Computed values

Q: What does r2SCANh give for Al2GaSb3 (space group P6_3mc, No. 186)?
A: The theoretical bandgap is 1.24 eV.